Calculated properties

compound & case & method & remark & apparent activation barrier, referenced to the gas-phase reactant [eV] \\
\hline
the reaction Al(C2H5)3* → Al(C2H5)2* + C2H5* on Al/Ni-terminated NiAl(110) precovered with 3.0 (EtCp) per nm² & 1.64 nm² cell & r2SCAN+rVV10//rev-vdW-DF2 & the same calculation in rev-vdW-DF2 missed its lab check on clean surfaces' barriers & 0.59 \\